Simulation summary

Compound  System  Method  Remark  Result
α-Al2O3 (0001) (hydroxylated, bridging OH: 15.3 nm⁻²)  C atom (in a molecule with no bond to the surface; bonded to H and 2 C; one of 3 alike) of intact adsorbed Ir(acac)3, coverage 0.73 per nm²  r2SCAN ΔSCF on r2SCAN+rVV10 geometries  not checked against measurements  core-level C 1s binding-energy shift (relative to C bonded to H and 2 C in gaseous Ir(acac)3) -0.49 eV; initial-state part of the C 1s shift (relative to C bonded to H and 2 C in gaseous Ir(acac)3) 0.07 eV; final-state (screening) part of the C 1s shift (relative to C bonded to H and 2 C in gaseous Ir(acac)3) -0.56 eV
(0001) face of wurtzite-structure ZnO after hydroxylation, carrying 5.6 OH bridges per nm²  C atom (bonded to 3 H and N; one of 2 alike) of intact adsorbed SiMe3(NMe2), coverage 0.92 per nm²  r2SCAN ΔSCF on r2SCAN+rVV10 geometries  not checked against measurements; the slab has an unscreened polarization field; a bond of the surface opens  ΔEB(C 1s) relative to C bound to one N and 3 H in gaseous (CH3)3SiN(CH3)2 -1.84 eV; initial-state C 1s CLS (ref.: C bonded to 3 H and N in gas-phase DMATMS) -0.43 eV; C 1s final-state shift relative to C bonded to 3 H and N in gas-phase DMATMS -1.41 eV
pristine Ir(111)  C atom (bonded to H and 2 C, and to Ir of the surface; one of 4 alike) of intact adsorbed CoCp2, coverage 0.98 per nm²  r2SCAN ΔSCF on r2SCAN+rVV10 geometries  not checked against measurements; partly dissociated, with a bond stretched by over 18%; may be in another magnetic state  work-function-corrected C 1s binding energy shift vs. C with 4 bonded H neighbours in CH4 vapour (Φ of the adsorbate-free surface added) -1.66 eV; C 1s binding-energy shift excluding final-state relaxation, with the pre-adsorption surface work function added (reference: C bonded to 4 H in gas-phase CH4) 2.57 eV; final-state (FS) term of the C 1s CLS (ref. C bound to 4 H in CH4 gas, adsorbate-free surface WF added) -4.23 eV
pristine Rh(111)  C atom (bonded to 3 H, and to 3 Rh of the surface) of intact adsorbed CH3, coverage 1.01 per nm²  PBEsol ΔSCF on r2SCAN+rVV10 geometries  not checked against measurements  work-function-corrected C 1s binding energy shift vs. C with 4 bonded H neighbours in CH4 vapour (Φ of the adsorbate-free surface added) -1.42 eV
dried a-SiO2 slab with a free OH coverage of 1.4 nm⁻² and strained Si exposed at the surface  C atom (bonded to H, 2 C and Ru; one of 5 alike) of intact adsorbed (2,4-dimethylpentadienyl)(ethylcyclopentadienyl)ruthenium, coverage 0.69 per nm²  r2SCAN ΔSCF on r2SCAN+rVV10 geometries  not checked against measurements; one small patch, and a learned potential made the glass; the surface is metastable, as it has a lower form  core-level C 1s binding-energy shift (relative to C bonded to H, 2 C and Ru in gaseous Ru(EtCp)(dmpd), a mean over 5 such atoms) 1.94 eV; initial-state part of the C 1s shift (relative to C bonded to H, 2 C and Ru in gaseous Ru(EtCp)(dmpd), a mean over 5 such atoms) 2.46 eV; final-state (screening) part of the C 1s shift (relative to C bonded to H, 2 C and Ru in gaseous Ru(EtCp)(dmpd), a mean over 5 such atoms) -0.52 eV
bare Cu(111)  C atom (in C8H13Pt; bonded to 3 H and C) of the adsorbed product of the step Pt(MeCp)Me3 → Pt(MeCp)Me2* + Me*, coverage 1.14 per nm²  PBEsol ΔSCF on r2SCAN+rVV10 geometries  not checked against measurements; the product may have lower forms; the hole is probably overscreened in this small cell; a charge-transfer final state, so the main line may lie higher  core-level C 1s binding-energy shift (relative to C bonded to 3 H and C in gaseous Pt(MeCp)Me3, after adding the adsorbate-free surface's work function) -0.38 eV
hydroxyl-covered monoclinic HfO2(-111) with OH densities of 2.3 nm⁻² (terminal) and 2.3 nm⁻² (bridging)  C atom (in C8H20N2OTa; bonded to 3 H and C; C-C 1.52 Å; one of 2 alike) of the adsorbed product of the step O-Ta(NtBu)(NEt2)2* + H2O → O-Ta(NtBu)(NEt2)(OH)* + HNEt2 (earlier: Ta(NtBu)(NEt2)3 binds at O-H and loses NEt2 as HNEt2), coverage 0.76 per nm²  PBEsol ΔSCF on r2SCAN+rVV10 geometries  not checked against measurements; the product may have lower forms  core-level C 1s binding-energy shift (relative to C bonded to 3 H and C in gaseous Ta(NtBu)(NEt2)3, C-C 1.53 Å) 0.48 eV
bare TiN(100)  C atom (in C6H14N; bonded to H, N and 2 C; one of 2 alike) of the adsorbed product of the step SiH3* → SiH2* + H* (earlier: SiH3(NiPr2) dissociates at its bond to NiPr2), coverage 0.86 per nm²  RPBE ΔSCF on r2SCAN+rVV10 geometries  not checked against measurements; the product may have lower forms; the hole is probably overscreened in this small cell  core-level C 1s binding-energy shift (relative to C bonded to H, N and 2 C in gaseous SiH3(NiPr2), after adding the adsorbate-free surface's work function) -2.45 eV
dimerized Si(100) (2×1) with a monolayer of H, one on each dimer atom  C atom (in C13H17HfO; bonded to 3 H and C; 6.1 Å above the adsorbate-free surface's top heavy atom) of the adsorbed product of the step Si-H* + Hf(MeCp)2Me(OMe) → Si-Hf(MeCp)2(OMe)* + CH4, coverage 0.85 per nm²  PBEsol ΔSCF on r2SCAN+rVV10 geometries  not checked against measurements; the product may have lower forms  core-level C 1s binding-energy shift (relative to C bonded to 3 H and C in gaseous Hf(MeCp)2Me(OMe)) 0.14 eV
beta-Si3N4  defect pair of Si-site C and Si-site Hf, charge 0, atom: C with 3 N at 1.35 to 1.40 Å, part of the defect  r2SCAN ΔSCF  such values missed their lab check; less sure, as charge may have moved towards the hole  C 1s XPS chemical shift vs. C on the Si site (q = 0) -0.58 eV; final-state relaxation contribution to the C 1s BE shift (reference: C on the Si sublattice at charge 0) -0.16 eV
hydroxylated cubic bixbyite In2O3(111) (3.4 bridging OH/nm²)  C atom (in C2H3O2; bonded to 3 H and C) of reacted acetic acid (split into C2H3O2 (on In) and H (on O)), coverage 0.56 per nm²  r2SCAN ΔSCF on r2SCAN+rVV10 geometries  not checked against measurements; other products may be lower  C 1s XPS chemical shift referenced to the C atom bonded to C and 3 H in the free AcOH molecule -1.57 eV; C 1s chemical shift in the initial-state approximation, referenced to carbon bonded to 3 H and one C in the free AcOH molecule -0.36 eV; final-state contribution to the C 1s core-level shift relative to C bonded to 3 H and C in gas-phase AcOH -1.21 eV
clean 4H-SiC(11-20) surface  C atom (bonded to 3 H and N; the lower in binding energy of 2 such) of intact adsorbed SiMe3(NMe2), coverage 0.93 per nm²  r2SCAN ΔSCF on r2SCAN+rVV10 geometries  not checked against measurements; at best metastable, as a reacted form is lower  ΔEB(C 1s) relative to C bound to one N and 3 H in gaseous (CH3)3SiN(CH3)2 -0.30 eV; initial-state C 1s CLS (ref.: C bonded to 3 H and N in gas-phase DMATMS) 1.46 eV; C 1s final-state shift relative to C bonded to 3 H and N in gas-phase DMATMS -1.76 eV
bare monoclinic ZrO2(-111)  C atom (bonded to H, 2 C and Mg; one of 3 alike) of intact adsorbed MgCp2, coverage 0.75 per nm²  r2SCAN ΔSCF on r2SCAN+rVV10 geometries  not checked against measurements; partly dissociated, with a bond stretched by over 18%  C 1s core-level shift (CLS) referenced to the C atom with H, 2 C and Mg neighbors in an isolated MgCp2 molecule -0.82 eV; initial-state component of the C 1s core-level binding energy shift, referenced to C bonded to H, 2 C and Mg in isolated gas-phase MgCp2 0.46 eV; final-state component of the C 1s core-level shift (CLS) vs. C bonded to H, 2 C and Mg in gas-phase magnesocene -1.28 eV
clean (10-10) surface of AlN  C atom (in C3H9Si; bonded to 3 H and Si, and to Al of the surface) of the adsorbed product of the step SiMe3(NMe2) → SiMe3* + NMe2*, coverage 1.08 per nm²  PBEsol ΔSCF on r2SCAN+rVV10 geometries  not checked against measurements; the product may have lower forms  ΔEB(C 1s) relative to C bound to one Si and 3 H in gaseous (CH3)3SiN(CH3)2 -0.04 eV
pristine Ti(0001)  C atom (in C6H5CoO; bonded to H, 2 C and Co; one of 4 alike) of the adsorbed product of the step CoCp(CO)2 → Co(C5H5)(CO)* + CO*, coverage 0.84 per nm²  PBEsol ΔSCF on r2SCAN+rVV10 geometries  not checked against measurements; the product may have lower forms  core-level C 1s binding-energy shift (relative to C bonded to H, 2 C and Co in gaseous CoCp(CO)2, after adding the adsorbate-free surface's work function) -1.92 eV
bare Al(111)  C atom (in C4F4; bonded to F and 2 C; C-F 1.35 Å, C-C 1.35 to 1.45 Å) of reacted hexafluorobutadiene (split into 2 × F (on Al) and C4F4 (on Al)), coverage 0.91 per nm²  r2SCAN ΔSCF on r2SCAN+rVV10 geometries  not checked against measurements; other products may be lower  core-level C 1s binding-energy shift (relative to C bonded to 2 C and F in gaseous C4F6, after adding the adsorbate-free surface's work function) -3.88 eV; initial-state part of the C 1s shift (relative to C bonded to 2 C and F in gaseous C4F6, after adding the adsorbate-free surface's work function) -1.02 eV; final-state (screening) part of the C 1s shift (relative to C bonded to 2 C and F in gaseous C4F6, after adding the adsorbate-free surface's work function) -2.86 eV
Ru(0001), with a quarter layer of O in hcp hollows (2×2)  C atom (bonded to 3 H and C; one of 6 alike) of intact adsorbed 2,2,6,6-tetramethyl-3,5-heptanedione (enol), coverage 0.57 per nm²  PBEsol ΔSCF on r2SCAN+rVV10 geometries  not checked against measurements  core-level C 1s binding-energy shift (relative to C bonded to 3 H and C in gaseous Hthd, a mean over 6 such atoms, after adding the adsorbate-free surface's work function) -0.33 eV
pristine Co(0001)  C atom (bonded to H and 2 C, and to 3 Co of the surface) of intact adsorbed Pt(MeCp)Me3, coverage 1.19 per nm²  r2SCAN ΔSCF on r2SCAN+rVV10 geometries  not checked against measurements; at best metastable, as a reacted form is lower  core-level C 1s binding-energy shift (relative to C bonded to H, 2 C and Pt in gaseous Pt(MeCp)Me3, 1.41, 1.43 and 2.33 Å from its heavy neighbours, after adding the adsorbate-free surface's work function) 0.14 eV; initial-state part of the C 1s shift (relative to C bonded to H, 2 C and Pt in gaseous Pt(MeCp)Me3, 1.41, 1.43 and 2.33 Å from its heavy neighbours, after adding the adsorbate-free surface's work function) 2.53 eV; final-state (screening) part of the C 1s shift (relative to C bonded to H, 2 C and Pt in gaseous Pt(MeCp)Me3, 1.41, 1.43 and 2.33 Å from its heavy neighbours, after adding the adsorbate-free surface's work function) -2.39 eV
pristine Ta(110)  C atom (in CH3; bonded to 3 H, and to 3 Ta of the surface) of reacted AlMe3 (split into C2H5Al (on Ta), H (on Ta) and CH3 (on Ta)), coverage 0.81 per nm²  RPBE ΔSCF on r2SCAN+rVV10 geometries  not checked against measurements; other products may be lower  vacuum-referenced C 1s BE shift (adsorbate-free substrate's work function added) from the vapor-phase AlMe3 value for C with bonds to 3 H and Al -0.61 eV
clean β-Ga2O3(010) surface  C atom (bonded to 3 H and C; one of 2 alike) of intact adsorbed iPrOH, coverage 0.73 per nm²  r2SCAN ΔSCF on r2SCAN+rVV10 geometries  not checked against measurements; the surface is metastable, as it has a lower form  carbon 1s binding-energy shift relative to gas-phase (CH3)2CHOH C bonded to 3 H and C, averaged over 2 such atoms 0.10 eV; initial-state part of the C 1s shift (relative to C bonded to 3 H and C in gaseous iPrOH, a mean over 2 such atoms) 1.13 eV; final-state (screening) part of the C 1s shift (relative to C bonded to 3 H and C in gaseous iPrOH, a mean over 2 such atoms) -1.03 eV
clean anatase TiO2(101) surface  C atom (bonded to 3 F and C) of intact adsorbed CF3COOH, coverage 0.86 per nm²  PBEsol ΔSCF on r2SCAN+rVV10 geometries  not checked against measurements  C 1s XPS chemical shift referenced to the C atom bonded to C and 3 F in the free CF3COOH molecule -1.14 eV
Mo(110) with half a monolayer of O adsorbed at three-fold hollows in a (2×1) pattern  C atom (in C3H8N; bonded to 2 H, N and C) of reacted Hf(NEtMe)4 (split into C9H24HfN3 (on Mo and O) and C3H8N (on Mo)), coverage 0.55 per nm²  PBEsol ΔSCF on r2SCAN+rVV10 geometries  not checked against measurements; other products may be lower  core-level C 1s binding-energy shift (relative to C bonded to 2 H, N and C in gaseous Hf(NEtMe)4, after adding the adsorbate-free surface's work function) -0.51 eV
SiO2 (nitrided) on SiC (4H polytype, (11-20) plane)  added C atom (bonded to 1 N at 1.56 Å and 3 C at 1.63 to 1.71 Å; 2.3 Å into the 4H-SiC from the interface) at C on Si's site (charge 0; 2.3 Å into the 4H-SiC from the interface) in a stack  r2SCAN ΔSCF on HSE06 geometries  atoms' shifts narrowly missed their lab check; one small model of the interface  C 1s core-level shift relative to the mean binding energy inside defect-free 4H-SiC 4.23 eV
(110) surface of GaAs with one OH group bound to each outermost gallium atom and one hydrogen atom to each outermost arsenic atom  C atom (in C2H6In; bonded to 3 H and In; one of 2 alike) of the adsorbed product of the step O-H* + InMe3 → O-InMe2* + CH4, coverage 0.74 per nm²  HSE06 ΔSCF on r2SCAN+rVV10 geometries  not checked against measurements; the surface is metastable, as it has a lower form; the product may have lower forms  C 1s CLS (ref.: C bonded to 3 H and In in InMe3 gas) -1.12 eV
clean NiSi(010) (Pnma setting, b the shortest axis)  C atom (bonded to O and Ni, and to Si of the surface) of intact adsorbed Ni(CO)4, coverage 0.89 per nm²  PBEsol ΔSCF on r2SCAN+rVV10 geometries  not checked against measurements; the thin slab distorts; the surface is metastable, as it has a lower form; partly dissociated, with a bond stretched by over 18%; at best metastable, as a reacted form is lower  C 1s CLS with the bare substrate's work function added, vs. gaseous Ni(CO)4 (C site bonded to O and Ni) -3.59 eV
clean (10-10) surface of GaN  C atom (bonded to 3 H and Al; one of 2 alike) of intact adsorbed AlMe2Cl, coverage 1.01 per nm²  HSE06 ΔSCF on r2SCAN+rVV10 geometries  not checked against measurements; at best metastable, as a reacted form is lower  C 1s photoelectron binding-energy shift ΔEb, taking C bonded to 3 H and Al in gaseous AlCl(CH3)2 as zero -2.10 eV
clean (110) surface of InAs  C atom (in C2H6N; bonded to 3 H and N; one of 2 alike) of the adsorbed product of the step Hf(NMe2)4 → Hf(NMe2)3* + NMe2*, coverage 0.64 per nm²  HSE06 ΔSCF on r2SCAN+rVV10 geometries  not checked against measurements; the product may have lower forms  C 1s core-level shift (CLS) vs. C bonded to 3 H and N in gas-phase TDMAH, averaged over 8 such atoms -1.61 eV
clean (111) surface of Cu2O  C atom (bonded to 3 H and C; one of 2 alike) of intact adsorbed acetylacetone (enol), coverage 0.81 per nm²  PBEsol ΔSCF on r2SCAN+rVV10 geometries  not checked against measurements; another termination may be more stable; the surface is metastable, as it has a lower form; includes a rearrangement of the slab  core-level C 1s binding-energy shift relative to C bonded to 3 H and C in gaseous Hacac, a mean over 2 such atoms -0.62 eV
cubic diamond (C)  Al–vacancy pair, charge +1, atom: C with 4 C at 1.51 to 1.55 Å, 2.7 Å from the defect  r2SCAN ΔSCF  such values missed their lab check; one k-point can split like atoms by about 0.3 eV; less sure, as charge may have moved towards the hole  EB(C 1s) − EB(C 1s, perfect crystal) 0.53 eV; screening contribution to the C 1s binding-energy shift with respect to the pristine crystal -0.14 eV
OH-terminated amorphous InGaZnO4 (6.9 OH nm⁻²)  C atom (bonded to 3 H and N; C-N 1.46 Å) of intact adsorbed ZrCp(NMe2)3, coverage 0.86 per nm²  r2SCAN ΔSCF on r2SCAN+rVV10 geometries  not checked against measurements; one small patch, and a learned potential made the glass; the surface is metastable, as it has a lower form; at best metastable, as a reacted form is lower  XPS chemical shift of C 1s relative to carbon bonded to 3 H and N in gaseous cyclopentadienyl tris(dimethylamino)zirconium -1.25 eV; initial-state part of the C 1s shift (relative to C bonded to 3 H and N in gaseous ZrCp(NMe2)3) 0.16 eV
pristine Pt(111)  C atom (in CH3Ga; bonded to 3 H and Ga) of reacted GaMe3 (split into CH3Ga (on Pt) and 2 × CH3 (on Pt)), coverage 0.94 per nm²  PBEsol ΔSCF on r2SCAN+rVV10 geometries  not checked against measurements; other products may be lower  work-function-corrected C 1s BE shift (adsorbate-free surface Φ added) relative to C coordinated to 3 H and one Ga in trimethylgallium (TMG) vapor -0.19 eV
clean (110) face of SnO2 in the rutile structure  C atom (in C9H17HfN2; bonded to H, 2 C and Hf; one of 5 alike) of reacted HfCp(NMe2)3 (split into C9H17HfN2 (on O) and C2H6N (on Sn)), coverage 0.78 per nm²  HSE06 ΔSCF on r2SCAN+rVV10 geometries  not checked against measurements; other products may be lower  C 1s core-level shift with respect to C bound to H, 2 C and Hf in gas-phase CpHf(NMe2)3 0.82 eV